Calculated properties

formula & symmetry & method & remark & formation energy [eV per atom] \\
\hline
NbTiN2 & Pmm2, #25 & PET-MAD-S 1.6 (machine-learned potential) & - & -1.59 \\
Cu4NiTa & F-43m, #216 & TM & - & 0.04 \\
strontium digallide & I41/amd, #141 & SevenNet-0 (machine-learned potential) & - & -0.49 \\
Ni5Ta & Cmmm, #65 & GGA-PBEsol & - & -0.25 \\
MoTiP & Pmmn, #59 & HSE & doubtful: it includes the strain energy of another functional's geometry & -0.81 \\
HgCu2GeS2Te2 & Fmm2, #42 & DFT-LDA & - & -0.21 \\
La2CoSi & R3m & GGA-PBEsol & - & -0.48 \\
vanadium monohydride & Cccm, #66 & GGA-PBEsol & - & -0.27 \\